DFT results

With r²SCAN+rVV10 with HSE06 band edges, we obtain for a zinc antisite on the copper site (ZnCu) in AgCuSiTe4Zn (No. 82) (remark: further charges may be stable) a transition level above valence band (+1/0) of 0.97 eV and a transition level below conduction band (+1/0) of 0.01 eV.